DFT results

1. CoSi2, (221) surface plane, fluorite structure, unreconstructed, vicinal to (111), terraces terminated by a complete Si-Co-Si trilayer, second most stable edge termination in PBEsol at mid-range chemical potentials, lowest-coordinated atom 4-fold Si, Si excess of 1 per period relative to bulk plus terraces: r2SCAN+rVV10 on rescaled PBEsol geometries (remark: not checked against measurements) surface energy σ (chemical potentials midway between the pure elements' limits) 2.3 J/m^2
2. Pt2Si (space group I4/mmm, #139), (103) surface plane, outer planes as cut: Pt/Pt/Si/Pt at depths of 0.0/0.9/1.3/1.8 Å, axes: 4.0 × 4.0 × 6.0 Å: RPBE//rev-vdW-DF2 (remark: not checked against measurements) surface energy σ (at mid-range chemical potentials) 1.5 J/m^2